Si(100)-2×1 saturated with one NH2 and one H per dimer (NH2 groups aligned on one side of the row), band of the Si-N stretch of NH2 bonded to Si (mixed with the motion of the slab's own bonds; 2 modes per cell) at the reacting site before the step N-H* + HfCl4 → N-HfCl3* + HCl, 1.2 nm² surface cell | r2SCAN+rVV10 | harmonic frequency ω of the band's lowest-frequency mode 799 cm^-1 | highest harmonic frequency in the band 811 cm^-1
dried amorphous SiO2, with strained, exposed Si and 1.4 free OH per nm², band of the rock of CH3 bonded to Si (mixed with the antisymmetric Si-C stretch of CH3 bonded to Si; the 3rd highest in wavenumber of 3 such; 3 modes per cell) at the reacting site after the step O-H* + SiMe3(NMe2) → O-SiMe3* + HNMe2, 1.5 nm² cell | r2SCAN+rVV10 (remark: such values missed their lab check in r2SCAN+rVV10; one small patch, and a learned potential made the glass; the product may have lower forms) | harmonic frequency ω of the band's lowest-frequency mode 685 cm^-1 | highest harmonic frequency in the band 703 cm^-1